First-principles data

In the lab, SrO (Fm-3m) shows a zone-centre LO phonon of 487 cm⁻¹ (cubic). When rock-salt SrO [Fm-3m] is calculated with r2SCAN, the ωLO,max is 470 cm⁻¹. We ran HSE06 on positive charge carriers (holes) in DyCuOSe [P4/nmm, No. 129] and found that its maximum PF/τ at room temperature is 18 ×10¹⁰ W/(m K² s), its maximum PF/τ at 600 K is 38 ×10¹⁰ W/(m K² s) and its maximum PF/τ at 900 K is 55 ×10¹⁰ W/(m K² s).